[PBEsol ΔSCF on r2SCAN geometries] alpha-germanium, Re substitutional (ReGe), at the measured lattice, charge -1, atom: Ge with 1 Re at 2.39 Å and 3 Ge at 2.46 Å, 2.4 Å from the defect (remark: such values missed their lab check; one k-point can split like atoms by about 0.3 eV): Ge 2p core-electron binding energy shift (ΔCEBE) relative to the pristine lattice = -0.70 eV